DFT results

We ran DFT-PBEsol on TiSnSb in Fddd and found that its bulk modulus is 95 GPa. We ran DFT-r2SCAN on CaCo2Si3 in Cmcm and found that its net magnetic moment is 0.00 μB per atom.